DFT (r2SCAN) predicts that CdPb₂S₂Se [P-3m1, No. 164] has an electron effective mass of 0.27 electron masses.

DFT-PBEsol gives PbCdSr₂Te₄ [P2/m, No. 10] an electron effective mass of 0.26 electron masses.

DFT (r2SCAN) predicts that BeRbK₃P₂ [R3m, No. 160] has an electron effective mass of 0.33 electron masses.

MVS gives ordered Ba₀.₂₅Ca₀.₇₅Te [P4/mmm, No. 123] an electron effective mass of 0.38 electron masses.

hybrid DFT (HSE06) predicts that Pb₃MgS₂Se₂ [R-3m, No. 166] has an electron effective mass of 0.26 electron masses.

hybrid DFT (HSE06) gives Ga₂CaS₃Se [P1, No. 1] an electron effective mass of 0.30 electron masses.

r2SCAN+D3(BJ)-ATM gives Li₃Fr₂IBr₄ [Cm, No. 8] an electron effective mass of 0.34 electron masses.

rev-vdW-DF2 gives Au₄Rb₃Cs₃I₂ [C2/m, No. 12] an electron effective mass of 0.49 electron masses.

rMGGAC predicts that RbBrF₂ [P6₃/mmc, No. 194] has an electron effective mass of 1.24 electron masses.

DFT (r2SCAN) predicts that LiFeBr4 [I-4] has an electron effective mass of 4.46 electron masses.

TASK gives Zn₂CdMgTe₄ [I-4, No. 82] an electron effective mass of 0.18 electron masses.

rev-vdW-DF2 gives In₂TeS₄ [C2/m, No. 12] an electron effective mass of 0.30 electron masses.

HLE16 predicts that Cs3KBeBi2 [R3m] has an electron effective mass of 0.36 electron masses.

mBEEF gives VIrPb [F-43m] an electron effective mass of 0.50 electron masses.

vdW-DF2 gives VNa₃S₂Se₂ [Cmm2, No. 35] an electron effective mass of 2.95 electron masses.

DFT-PBEsol gives RhAgCs₂Cl₆ [Fm-3m, No. 225] an electron effective mass of 0.41 electron masses.